First-principles data

HSE06 on r2SCAN geometries predicts that an ordered alloy with Sc on 1 of 4 Al sites in AlN [P63mc] (wurtzite structure, neutral Al3ScN4 cell of symmetry P3m1, Sc fills whole (0001) planes, in tension along [0001], other stresses relaxed) (remark: on a coarse k-mesh that may miss the band edges) has an E_LUMO − E_HOMO at the r²SCAN σ_max (0 in case of carrier doping by the impurity) of 2.93 eV. HSE06 gives the Σ7 (111) twist grain boundary in diamond-cubic Si (remark: from thin grains and few k-points, so it can be tenths of an eV off; may depend on the cell's size) a theoretical band gap of 1.56 eV, a topmost occupied level with respect to the bulk VBM of 0.03 eV and a lowest unoccupied level with respect to the bulk conduction band bottom of 0.44 eV. r2SCAN gives Ga2O3 [C2/m] (β-gallia-type structure, axes b < c < a, β = 104°, in compression along [100], other stresses relaxed) (remark: on a k-mesh that may miss the band edges) a theoretical band-gap energy at 0% strain in compression of 2.96 eV, a theoretical band-gap energy at 0.8% strain in compression of 2.99 eV, a theoretical band-gap energy at 2% strain in compression of 3.03 eV, a theoretical band-gap energy at 4% strain in compression of 3.10 eV, a theoretical band-gap energy at 6% strain in compression of 3.15 eV and a theoretical band-gap energy at 8% strain in compression of 3.17 eV. HSE06 predicts that the Σ7 (111) twist grain boundary in diamond-cubic C (remark: from thin grains and few k-points, so it can be tenths of an eV off) has a theoretical band gap of 5.68 eV, a topmost occupied level with respect to the bulk VBM of -0.09 eV and a lowest unoccupied level with respect to the bulk conduction band bottom of 0.24 eV. HSE06 on r2SCAN geometries predicts that hafnium(IV) oxide [No. 14] (baddeleyite-type, a < b < c setting, β = 100°, fully relaxed uniaxial tension in the [101] direction) (remark: on a coarse k-mesh that may miss the band edges) has an Eg at σ_max(r2SCAN) of 6.21 eV. dielectric-dependent range-separated hybrid r2SCAN predicts that free-standing monolayer WS2 (2H) under 2% biaxial tension has a theoretical band gap of 2.42 eV. r2SCAN gives germanium [No. 227] (under [100] uniaxial compressive stress) (remark: on a coarse k-mesh that may miss the band edges) an Eg at σ_max(r2SCAN) of 0.00 eV. HSE06 gives the Σ21 (4-21)[11-2] symmetric tilt grain boundary in rock-salt MgO (remark: from thin grains and few k-points, so it can be tenths of an eV off) a theoretical band gap of 5.00 eV, a topmost occupied level with respect to the bulk VBM of 0.06 eV and a lowest unoccupied level with respect to the bulk conduction band bottom of -1.48 eV. G0W0@r2SCAN predicts that free-standing monolayer PdS2 (pentagonal) has a theoretical band gap of 2.49 eV. r2SCAN gives cleavage along the (100) plane of lead monosulfide [No. 225] (interlayer spacing 2.99 Å at the cut, mixed Pb/S termination on both faces) (remark: on a k-mesh that may miss the band edges) a theoretical Eg (rigid opening δ = 1.4 Å) of 1.12 eV, a theoretical Eg (rigid opening δ = 1.9 Å) of 1.17 eV, a theoretical Eg (rigid opening δ = 2.6 Å) of 1.26 eV and a theoretical Eg (rigid opening δ = 3.6 Å) of 1.25 eV. HSE06 on r2SCAN geometries gives cadmium(II) telluride [No. 216] (tensile loading in the [110] direction, uniaxial stress state) (remark: on a coarse k-mesh that may miss the band edges) an Eg at σ_max(r2SCAN) of 1.11 eV. r2SCAN gives gallium monoarsenide [No. 216] (pulled along [111] under a steady isostatic pressure of 8 GPa, otherwise free to deform, stress and strain zeroed after pressurization) (remark: on a coarse k-mesh that may miss the band edges) an Eg at σ_max(r2SCAN) of 0.00 eV. HSE06 gives the Σ5 (210)[001] symmetric tilt grain boundary in rutile TiO2 (remark: from thin grains and few k-points, so it can be tenths of an eV off; may depend on the cell's size; a lower structure may exist) a theoretical band gap of 3.49 eV, a topmost occupied level with respect to the bulk VBM of -0.11 eV and a lowest unoccupied level with respect to the bulk conduction band bottom of 0.00 eV. r2SCAN predicts that SrTiO3 [Pm-3m] (cubic perovskite structure, in shear on (110) along [1-10], other stresses relaxed) (remark: in r2SCAN the structure is unstable, or nearly so, even before it's strained; on a k-mesh that may miss the band edges) has a theoretical E_gap (shear strain = 0%) of 2.25 eV, a theoretical E_gap (shear strain = 1.4%) of 2.22 eV, a theoretical E_gap (shear strain = 3.5%) of 2.18 eV, a theoretical E_gap (shear strain = 7%) of 2.11 eV, a theoretical E_gap (shear strain = 10.5%) of 2.05 eV and a theoretical E_gap (shear strain = 14%) of 1.98 eV. When undoped WC (P-6m2) is measured, the band gap is 0 eV (a metal, no gap). RPBE on rescaled r2SCAN geometries gives a free-standing 0.46 nm diameter [10-10] nanowire of WC [P-6m2] (8 atoms per repeat, as W4C4) (remark: partly reconstructed from the ideal cut) a theoretical band gap of 0.42 eV. HSE06 on r2SCAN geometries predicts that carborundum [No. 186] (4H, tensile loading ∥ [10-10], uniaxial stress state) (remark: on a coarse k-mesh that may miss the band edges) has an Eg at σ_max(r2SCAN) of 1.77 eV. HSE06 on r2SCAN geometries gives trisilicon tetranitride [No. 176] (β-Si3N4 structure, uniaxial tensile stress along [2-1-13]) (remark: on a coarse k-mesh that may miss the band edges) an Eg at σ_max(r2SCAN) of 3.96 eV. Experimentally, NaCl (Fm-3m) has a band gap of 8.9 eV. r2SCAN predicts that NaCl [Fm-3m] (remark: on a k-mesh that may miss the band edges) has a theoretical band gap of 6.02 eV. HSE06 on r2SCAN geometries gives ZnO [P63mc] (wurtzite structure, in shear on (11-22) along [11-2-3], other stresses relaxed) (remark: on a coarse k-mesh that may miss the band edges) an Eg at σ_max(r2SCAN) of 2.53 eV. G0W0@r2SCAN gives free-standing monolayer 2H-MoTe2 a theoretical band gap of 1.67 eV. r2SCAN gives ceric oxide [No. 225] (C1 fluorite lattice, fully relaxed shear along [110] on the (001) plane) (remark: on a k-mesh that may miss the band edges; past the first instability in r2SCAN) a theoretical E_gap (shear strain = 24.5%) of 2.24 eV, a theoretical E_gap (shear strain = 28%) of 2.24 eV, a theoretical E_gap (shear strain = 29.8%) of 2.24 eV, a theoretical E_gap (shear strain = 31.5%) of 2.24 eV and a theoretical E_gap (shear strain = 35%) of 2.23 eV. Experiment gives undoped TiN (rock-salt (B1), Fm-3m) a band gap of 0 eV (a metal, no gap). PBEsol on rescaled r2SCAN geometries gives a freestanding nanowire (growth direction [110], diameter 0.57 nm) of titanium(III) nitride [No. 225] (8 atoms per unit cell, composition Ti4N4) a theoretical band gap of 0.12 eV. r2SCAN gives cleavage along the (110) plane of indium monoantimonide [No. 216] (interlayer spacing 2.32 Å at the cut, mixed In/Sb termination on both faces) (remark: on a k-mesh that may miss the band edges) a theoretical Eg (rigid opening δ = 0.15 Å) of 0.00 eV, a theoretical Eg (rigid opening δ = 0.3 Å) of 0.00 eV, a theoretical Eg (rigid opening δ = 0.45 Å) of 0.00 eV, a theoretical Eg (rigid opening δ = 0.6 Å) of 0.06 eV, a theoretical Eg (rigid opening δ = 0.69 Å) of 0.07 eV and a theoretical Eg (rigid opening δ = 0.8 Å) of 0.07 eV. HSE06 on r2SCAN geometries gives gallium mononitride [No. 186] (wurtzite, (10-11)[-12-10] shear, all other stress components relaxed) (remark: on a coarse k-mesh that may miss the band edges) an Eg at σ_max(r2SCAN) of 2.02 eV. HSE06 on r2SCAN geometries gives InP [F-43m] (under a constant hydrostatic pressure of 8 GPa, in tension along [100], other stresses relaxed, stress and strain counted from the hydrostatic state) (remark: past the first instability in r2SCAN; on a coarse k-mesh that may miss the band edges) an Eg at σ_max(r2SCAN) of 0.00 eV. When undoped Mo2N (phase not stated) is measured, the band gap is 0 eV (a metal, no gap). RPBE on rescaled r2SCAN geometries gives a freestanding nanowire (growth direction [100], diameter 0.57 nm) of dimolybdenum nitride [No. 141] (9 atoms per unit cell, composition Mo6N3) (remark: partly reconstructed from the ideal cut) a theoretical band gap of 0.16 eV. HSE06 on r2SCAN geometries predicts that lithium metaniobate [No. 161] (structure type LiNbO3, tensile axis ∥ [0001], other σij = 0) (remark: past the first instability in r2SCAN; on a coarse k-mesh that may miss the band edges) has an Eg at σ_max(r2SCAN) of 5.12 eV. G0W0@r2SCAN gives free-standing monolayer 2H-MoSe2 a theoretical band gap of 2.18 eV.